DFT results

Q: What does r2SCAN give for Cs2Cu2Cd2Se3S (space group Cm) (+2.25% uniaxial strain along [100]) (remark: doubtful)?
A: The harmonic mean of the directional hole effective masses is 1.491 mₑ.

Task: estimate the r2SCAN result for Li2HgSiS2Se2 (space group Fmm2).
Answer: theoretical energy band gap 1.65 eV

Q: What does LDA give for Pt3S4 (space group C2/m)?
A: The average DOS within approximately ±0.2 eV of the Fermi level is 0.421 states/eV per atom.

Task: estimate the PBEsol+U result for ZnTiCl6 (space group Fm-3m) (remark: doubtful).
Answer: harmonic mean of the directional hole effective masses 1.228 mₑ

Q: What does PET-OMat-S (machine-learned potential) give for Sc2Al3P3S3 (space group Pmm2) (remark: without LO-TO splitting)?
A: The ω_max(Γ) is 451 1/cm.

Task: estimate the vdW-DF2 result for Pd6NiAg (space group P4/mmm) (under uniaxial strain of +1% in the [001] direction).
Answer: average DOS within approximately ±0.2 eV of the Fermi level 1.454 states/eV per atom, degree of spin polarisation around E_F -38.64 % and maximum spin magnetic moment on a single atom 0.734 Bohr magnetons

Q: What does rev-vdW-DF2 give for gray Se (under uniaxial strain of +3% in the [11-20] direction)?
A: The average electron effective mass is 0.12 mₑ.

Q: What does MACE-MPA-0 (machine-learned potential) give for UAsTe (space group P4/nmm) (remark: without LO-TO splitting)?
A: The ω_max(Γ) is 161 1/cm.